Compound, Space group, Theory, Result
Sr3Pd2O5, Immm, r2SCAN, interband onset 1.58 eV; sunlight absorbed by an opaque piece 78 %; daylight through a 10 nm film 62 %; width of hyperbolic range 0.19 eV; mean interband ε2 from 800 to 2500 nm 0.19
AgBiSnSe4 (silver bismuth tin selenide), Imma, r2SCAN+rVV10, interband onset 0.63 eV; sunlight absorbed by an opaque piece 65 %; daylight through a 10 nm film 49 %; width of hyperbolic range 0.00 eV; mean interband ε2 from 800 to 2500 nm 3.8
Na3AgGe, Cmcm, r2SCAN, interband onset 0.44 eV; plasmonic quality −ε1/ε2 at 633 nm 0.14; sunlight absorbed by an opaque piece 51 %; daylight through a 10 nm film 28 %; width of hyperbolic range 0.06 eV; mean interband ε2 from 800 to 2500 nm 11
intermetallic Li3PmBi2, P-3m1, r2SCAN, interband onset 0.92 eV; sunlight absorbed by an opaque piece 56 %; daylight through a 10 nm film 33 %; width of hyperbolic range 0.00 eV; mean interband ε2 from 800 to 2500 nm 5.9
TlAgHgF6 (thallium silver mercury fluoride), P42nm, r2SCAN, interband onset 3.31 eV; sunlight absorbed by an opaque piece 91 %; daylight through a 10 nm film 90 %; width of hyperbolic range 0.00 eV; mean interband ε2 from 800 to 2500 nm 0.64
Ag6SiO8Se, I41/amd, r2SCAN, interband onset 1.35 eV; sunlight absorbed by an opaque piece 82 %; daylight through a 10 nm film 80 %; width of hyperbolic range 0.00 eV; mean interband ε2 from 800 to 2500 nm 0.45
CaIn2Sb2 (calcium indium antimonide), R-3m, r2SCAN+rVV10, interband onset 0.90 eV; sunlight absorbed by an opaque piece 58 %; daylight through a 10 nm film 27 %; width of hyperbolic range 0.00 eV; mean interband ε2 from 800 to 2500 nm 1.7
ScGaTe2 (scandium gallium telluride), R-3m, r2SCAN+rVV10, interband onset 1.12 eV; sunlight absorbed by an opaque piece 58 %; daylight through a 10 nm film 22 %; width of hyperbolic range 0.00 eV; mean interband ε2 from 800 to 2500 nm 1.1
ZnSrSbH, P4/nmm, r2SCAN, interband onset 2.14 eV; sunlight absorbed by an opaque piece 64 %; daylight through a 10 nm film 46 %; width of hyperbolic range 0.00 eV; mean interband ε2 from 800 to 2500 nm 0.03
Bi4BaO6Cl2, I4/mmm, r2SCAN+rVV10, interband onset 0.96 eV; sunlight absorbed by an opaque piece 81 %; daylight through a 10 nm film 81 %; width of hyperbolic range 0.00 eV; mean interband ε2 from 800 to 2500 nm 0.81
Au2TeS, Cm, r2SCAN+rVV10, interband onset 0.97 eV; sunlight absorbed by an opaque piece 56 %; daylight through a 10 nm film 28 %; width of hyperbolic range 0.00 eV; mean interband ε2 from 800 to 2500 nm 6.6
intermetallic Hf2CoCuSn2, P3m1, r2SCAN, interband onset 0.47 eV; sunlight absorbed by an opaque piece 49 %; daylight through a 10 nm film 21 %; width of hyperbolic range 0.00 eV; mean interband ε2 from 800 to 2500 nm 20
Na2Cu2SnS4, C2/m, r2SCAN, interband onset 0.57 eV; sunlight absorbed by an opaque piece 73 %; daylight through a 10 nm film 70 %; width of hyperbolic range 0.00 eV; mean interband ε2 from 800 to 2500 nm 3.1
Li2ZrP2 (lithium zirconium phosphide), P-3m1, r2SCAN, interband onset 0.76 eV; sunlight absorbed by an opaque piece 58 %; daylight through a 10 nm film 35 %; width of hyperbolic range 0.00 eV; mean interband ε2 from 800 to 2500 nm 8.1
Li3ErSb2 (lithium erbium antimonide), P-3m1, r2SCAN, interband onset 1.20 eV; sunlight absorbed by an opaque piece 60 %; daylight through a 10 nm film 30 %; width of hyperbolic range 0.00 eV; mean interband ε2 from 800 to 2500 nm 1.6
InTe2 (indium telluride), C2/m, r2SCAN+rVV10, interband onset 0.45 eV; sunlight absorbed by an opaque piece 57 %; daylight through a 10 nm film 27 %; width of hyperbolic range 0.00 eV; mean interband ε2 from 800 to 2500 nm 9.1
PbHgO, P4/nmm, r2SCAN+rVV10, interband onset 1.91 eV; sunlight absorbed by an opaque piece 66 %; daylight through a 10 nm film 46 %; width of hyperbolic range 0.00 eV; mean interband ε2 from 800 to 2500 nm 0.01
RhSi (rhodium monosilicide), P21/c, r2SCAN, interband onset 0.51 eV; sunlight absorbed by an opaque piece 49 %; daylight through a 10 nm film 23 %; width of hyperbolic range 0.00 eV; mean interband ε2 from 800 to 2500 nm 18
CrReO4 (chromium rhenium oxide), C2/m, r2SCAN+U, interband onset 0.31 eV; sunlight absorbed by an opaque piece 70 %; daylight through a 10 nm film 53 %; width of hyperbolic range 0.00 eV; mean interband ε2 from 800 to 2500 nm 5.3
SrN2 (strontium pernitride), I4/mmm, r2SCAN, interband onset 0.69 eV; plasmonic quality −ε1/ε2 at 633 nm 0.83; sunlight absorbed by an opaque piece 52 %; daylight through a 10 nm film 52 %; width of hyperbolic range 0.49 eV; mean interband ε2 from 800 to 2500 nm 10
VMnFeGe, F-43m, r2SCAN, interband onset 0.74 eV; sunlight absorbed by an opaque piece 39 %; daylight through a 10 nm film 7 %; mean interband ε2 from 800 to 2500 nm 11
ScAuSi, P-6m2, r2SCAN, interband onset 0.51 eV; sunlight absorbed by an opaque piece 47 %; daylight through a 10 nm film 25 %; width of hyperbolic range 0.00 eV; mean interband ε2 from 800 to 2500 nm 21
Ga2GeTe4, I-42m, r2SCAN+rVV10, interband onset 0.85 eV; sunlight absorbed by an opaque piece 64 %; daylight through a 10 nm film 43 %; width of hyperbolic range 0.00 eV; mean interband ε2 from 800 to 2500 nm 4.4
TbCu4In, F-43m, r2SCAN, interband onset 0.63 eV; plasmonic quality −ε1/ε2 at 633 nm 0.48; sunlight absorbed by an opaque piece 33 %; daylight through a 10 nm film 13 %; mean interband ε2 from 800 to 2500 nm 39